Computed values

We ran Tersoff (force field) on Ge5Si7 (P3m1) and found that its Hill-averaged shear modulus GH is 55.02 GPa, its Young's modulus (Voigt–Reuss–Hill average) is 136.6 GPa, its single-crystal elastic constant C11 is 167.0 GPa, its single-crystal elastic constant C12 is 55.62 GPa, its single-crystal elastic constant C13 is 42.00 GPa and its single-crystal elastic constant C33 is 178.7 GPa.